Computed values

When TaO₂Br (tantalum dioxide bromide) (Cmcm) is calculated with G₀W₀@r²SCAN (with r²SCAN's spin-orbit coupling added), the calculated least direct gap by G0W0 with spin-orbit coupling is 3.66 eV and the calculated excess of the least direct gap over the band gap by G0W0 with spin-orbit coupling is 0.00 eV. We ran G₀W₀@r²SCAN (with r²SCAN's spin-orbit coupling added) on ordered Hg₀.₅Zn₀.₅F₂ (I4₁/a) and found that its calculated least direct gap by G0W0 with spin-orbit coupling is 4.92 eV and its calculated excess of the least direct gap over the band gap by G0W0 with spin-orbit coupling is 0.04 eV. When CsLiHgSe₂ (I-4m2) is calculated with G₀W₀@r²SCAN (with r²SCAN's spin-orbit coupling added), the calculated least direct gap by G0W0 with spin-orbit coupling is 2.08 eV and the calculated excess of the least direct gap over the band gap by G0W0 with spin-orbit coupling is 0.00 eV. We ran G₀W₀@r²SCAN (with r²SCAN's spin-orbit coupling added) on TlIF6 (R3) and found that its calculated least direct gap by G0W0 with spin-orbit coupling is 7.25 eV and its calculated excess of the least direct gap over the band gap by G0W0 with spin-orbit coupling is 0.26 eV. When BaBiO₂Cl (Cmcm) is calculated with G₀W₀@r²SCAN (with r²SCAN's spin-orbit coupling added), the calculated least direct gap by G0W0 with spin-orbit coupling is 4.76 eV and the calculated excess of the least direct gap over the band gap by G0W0 with spin-orbit coupling is 0.03 eV. We ran G₀W₀@r²SCAN (with r²SCAN's spin-orbit coupling added) on β-LiRhO₂ and found that its calculated least direct gap by G0W0 with spin-orbit coupling is 3.13 eV and its calculated excess of the least direct gap over the band gap by G0W0 with spin-orbit coupling is 0.00 eV. When RbTl₂ScF₆ (Fm-3m) is calculated with G₀W₀@r²SCAN (with r²SCAN's spin-orbit coupling added), the calculated least direct gap by G0W0 with spin-orbit coupling is 7.38 eV and the calculated excess of the least direct gap over the band gap by G0W0 with spin-orbit coupling is 0.00 eV. When SrBiO₂Cl (Cmcm) is calculated with G₀W₀@r²SCAN (with r²SCAN's spin-orbit coupling added), the calculated least direct gap by G0W0 with spin-orbit coupling is 5.02 eV and the calculated excess of the least direct gap over the band gap by G0W0 with spin-orbit coupling is 0.06 eV. We ran G₀W₀@r²SCAN (with r²SCAN's spin-orbit coupling added) on Cs₂CaSnBr₆ (Fm-3m) and found that its calculated least direct gap by G0W0 with spin-orbit coupling is 5.05 eV and its calculated excess of the least direct gap over the band gap by G0W0 with spin-orbit coupling is 0.00 eV. We ran G₀W₀@r²SCAN (with r²SCAN's spin-orbit coupling added) on BaBi₂O₆ (P-31m) and found that its calculated least direct gap by G0W0 with spin-orbit coupling is 3.28 eV and its calculated excess of the least direct gap over the band gap by G0W0 with spin-orbit coupling is 0.06 eV. We ran G₀W₀@r²SCAN (with r²SCAN's spin-orbit coupling added) on Pb₂MgF₆ (I4/mmm) and found that its calculated least direct gap by G0W0 with spin-orbit coupling is 7.14 eV and its calculated excess of the least direct gap over the band gap by G0W0 with spin-orbit coupling is 0.00 eV. We ran G₀W₀@r²SCAN (with r²SCAN's spin-orbit coupling added) on TlPbBiF₆ (Imm2) and found that its calculated least direct gap by G0W0 with spin-orbit coupling is 6.08 eV and its calculated excess of the least direct gap over the band gap by G0W0 with spin-orbit coupling is 0.27 eV.